Formula, Space group, Case, Functional, Remark, Result, expt.
PbMnZrO5, P42/nmc, -, r2SCAN+U+rVV10, -, enthalpy of formation -2.46 eV per atom, -
Na4MnO4, P-421c, -, r2SCAN+U, -, calculated direct band gap 1.01 eV, -
TaNbOs6C2, P4/mmm, -, DFT (r2SCAN), -, calculated density 17.88 g/cm³; signed distance to the hull of all other phases (positive above) 458 meV atom⁻¹; E_coh 7.59 eV per atom; DOS(EF) 0.54 per eV per atom, -
BaCaPd2O5, P-1, -, DFT (r2SCAN), -, enthalpy of formation -1.69 eV per atom, -
NiZrN2, Cmcm, -, DFT (r2SCAN), -, average volume per atom 10.9 Å³/atom, -
Mn2B5, P63/mmc, -, DFT (r2SCAN), -, enthalpy of formation -0.21 eV per atom, -
NaMn2NS(001) slab, P4mm, -, DFT (r2SCAN), may be polar, E_surf 0.56 J m-2, -
chalcopyrite CuAlSe2, I-42d, "light: 450, lifetime: 1, gap: HSE06, bands: semilocal", "HSE06, with r2SCAN's spin-orbit correction", -, calculated energy gap of the cell's light-absorbing material 2.31 eV, "band gap 2.65 eV (chalcopyrite, 110 K)"
Sc3AsSe6, C2, -, r2SCAN+rVV10, -, net magnetic moment μ 0.00 μB/atom, -
NaNd2Ir3O11, Pn-3, -, DFT (r2SCAN), -, enthalpy of formation -1.76 eV per atom, -
Ti3Si, P42/n, -, DFT (r2SCAN), -, shear modulus of elasticity 71 GPa; Young's modulus (Y) 182 GPa, -
MoOBr2, Immm, -, r2SCAN+rVV10, -, calculated density 5.10 g/cm³; signed distance to the hull of all other phases (positive above) 41 meV atom⁻¹; E_coh 4.16 eV per atom; DOS(EF) 0.11 per eV per atom, -
Zn4CO, P1, -, DFT (r2SCAN), -, average volume per atom 13.5 Å³/atom, -
MgZnTe2, I-42d, -, hybrid DFT (HSE06), -, calculated direct band gap 2.70 eV; calculated band-gap energy (incl. SOC) 2.41 eV; calculated density 4.57 g/cm³; signed distance to the hull of all other phases (positive above) 12 meV atom⁻¹, -
L21 Fe2TaGa, -, -, DFT (r2SCAN), -, average volume per atom 13.3 Å³/atom, -
CoF2, P-31m, -, r2SCAN+U+rVV10, -, net magnetic moment μ 0.33 μB/atom, -